## LiNbO3-type zinc metastannate, +1.5% uniaxial strain along [1-100]
DFT-LDA results
energy relative to the unstrained structure: 1.710 meV/atom
uniaxial stress σ (positive in tension): 3.439 GPa

## 1T-hafnium disulfide, +1.2% uniaxial strain along [1-100]
r2SCAN+D3(BJ) results
energy relative to the unstrained structure: 1.367 meV/atom
uniaxial stress σ (positive in tension): 1.737 GPa

## HgCdC₄N₄S₄ in I-4, -1.5% uniaxial strain along [100]
r2SCAN meta-GGA results
energy relative to the unstrained structure: 0.297 meV/atom
uniaxial stress σ (positive in tension): -0.324 GPa

## FeCo₄Mn in P6/mmm, +2.4% uniaxial strain along [0001]
MEAM (force field) results
energy relative to the unstrained structure: 5.214 meV/atom
uniaxial stress σ (positive in tension): 5.956 GPa

## Mg₅S₃SeTe in Imm2, +4.5% shear strain between [100] and [010]
DFT-LDA results
energy relative to the unstrained structure: 1.779 meV/atom
shear stress: 0.508 GPa

## RuN2 in Pnnm, +4.5% uniaxial strain along [001]
r2SCAN-L results
energy relative to the unstrained structure: 18.30 meV/atom
uniaxial stress σ (positive in tension): 14.00 GPa

## Ba₂H₃Br in P-3m1, +4.5% shear strain between [11-20] and [1-100]
r2SCAN meta-GGA results
energy relative to the unstrained structure: 2.907 meV/atom
shear stress: 0.946 GPa

## SiGe in P3m1, +4.5% biaxial strain in the (0001) plane
rVV10+SOC results
energy relative to the unstrained structure: 44.45 meV/atom
average in-plane stress (tensile positive): 6.447 GPa

## rhombohedral indium monoselenide, -1.2% biaxial strain in the (0001) plane
rev-vdW-DF2 results
energy relative to the unstrained structure: 2.166 meV/atom
average in-plane stress (tensile positive): -0.912 GPa

## Pb₂Sn₂Se₂STe in Cm, +2% biaxial strain in the (001) plane
PET-OMat-S (machine-learned potential) results
energy relative to the unstrained structure: 3.646 meV/atom
average in-plane stress (tensile positive): 0.900 GPa

## PbCd₂ZnSe₄ in Pm, +2.4% biaxial strain in the (001) plane
BEEF-vdW results
energy relative to the unstrained structure: 3.191 meV/atom
average in-plane stress (tensile positive): 0.804 GPa

## HgTe in P42/mnm, +1.5% biaxial strain in the (001) plane, other dimensions held
DFT-LDA results
energy relative to the unstrained structure: 4.455 meV/atom
average in-plane stress (tensile positive): 1.310 GPa

## 4H hexagonal silver, +2% biaxial strain in the (0001) plane, other dimensions held
optB88-vdW results
remark: doubtful
energy relative to the unstrained structure: 10.37 meV/atom

## CaIrO3-type magnesium metasilicate, +2% uniaxial strain along [010]
rigid-ion Morse (force field) results
energy relative to the unstrained structure: 3.682 meV/atom
uniaxial stress σ (positive in tension): 6.727 GPa

## scheelite-type zirconium germanate, +1.6% biaxial strain in the (100) plane
DFT-LDA results
energy relative to the unstrained structure: 5.860 meV/atom
average in-plane stress (tensile positive): 5.907 GPa

## Li2TaNbO6 in Amm2, +0.5% biaxial strain in the (001) plane
r2SCAN meta-GGA results
energy relative to the unstrained structure: 0.316 meV/atom
average in-plane stress (tensile positive): 0.724 GPa

## Al₄P₃As in P-4m2, +0.8% uniaxial strain along [100]
OFR2 results
energy relative to the unstrained structure: 0.461 meV/atom
uniaxial stress σ (positive in tension): 0.970 GPa

## Mg₂CdZn₂S₅ in I-4m2, +1.5% biaxial strain in the (001) plane
DFT (PBEsol) results
energy relative to the unstrained structure: 1.890 meV/atom
average in-plane stress (tensile positive): 0.923 GPa

## AuAlS2 in C2/c, +1.5% biaxial strain in the (001) plane, other dimensions held
PET-OMat-S (machine-learned potential) results
energy relative to the unstrained structure: 5.356 meV/atom
average in-plane stress (tensile positive): 2.826 GPa

## Mg₂SnPbS₂Se₂ in Cm, +1% uniaxial strain along [001]
PET-OMAD-S (machine-learned potential) results
energy relative to the unstrained structure: 0.396 meV/atom
uniaxial stress σ (positive in tension): 0.581 GPa

## ScInN₂ in R3m, -1% biaxial strain in the (0001) plane
DFT-LDA results
energy relative to the unstrained structure: 2.581 meV/atom
average in-plane stress (tensile positive): -2.860 GPa

## CuPt-ordered GaAlAs₂, +1.5% biaxial strain in the (0001) plane, other dimensions held
GFN1-xTB (tight binding) results
energy relative to the unstrained structure: 4.441 meV/atom
average in-plane stress (tensile positive): 1.984 GPa

## antiperovskite Ti₃InN, +3% uniaxial strain along [001]
SG4 results
energy relative to the unstrained structure: 0.410 meV/atom
uniaxial stress σ (positive in tension): 1.823 GPa

## W2Nb in Cmcm, +2.4% biaxial strain in the (100) plane, other dimensions held
PET-OMAD-S (machine-learned potential) results
energy relative to the unstrained structure: 30.32 meV/atom
average in-plane stress (tensile positive): 11.89 GPa

## TaRuAs in F-43m, +3% biaxial strain in the (111) plane, other dimensions held
DFT (PBEsol) results
energy relative to the unstrained structure: 41.43 meV/atom
average in-plane stress (tensile positive): 12.23 GPa

## Cd₂HgZnS₄ in R3m, +3% uniaxial strain along [1-100]
r2SCAN meta-GGA results
energy relative to the unstrained structure: 3.509 meV/atom
uniaxial stress σ (positive in tension): 1.598 GPa

## WMo₂ in P-1, -3% biaxial strain in the (010) plane
EAM (force field) results
energy relative to the unstrained structure: 45.98 meV/atom
average in-plane stress (tensile positive): -16.04 GPa

## Sr2TaNO3 in Cmcm, -3.6% biaxial strain in the (010) plane
r2SCAN meta-GGA results
remark: doubtful: two programs disagree under PBEsol
energy relative to the unstrained structure: 35.08 meV/atom

## MgCdSSe in R3m, -0.75% biaxial strain in the (0001) plane
DFT (PBEsol) results
energy relative to the unstrained structure: 0.945 meV/atom
average in-plane stress (tensile positive): -0.699 GPa

## CsAcTeSe in R3m, -1% uniaxial strain along [11-20]
r2SCAN meta-GGA results
energy relative to the unstrained structure: 0.522 meV/atom
uniaxial stress σ (positive in tension): -0.392 GPa

## KAgC₂ in P4/mmm, -2.25% biaxial strain in the (110) plane, other dimensions held
r2SCAN+D3(BJ)-ATM results
energy relative to the unstrained structure: 14.23 meV/atom
average in-plane stress (tensile positive): -4.624 GPa

## ZrSiC₂ in P6₃mc, -0.75% biaxial strain in the (0001) plane
vdW-DF2 results
energy relative to the unstrained structure: 1.421 meV/atom
average in-plane stress (tensile positive): -2.115 GPa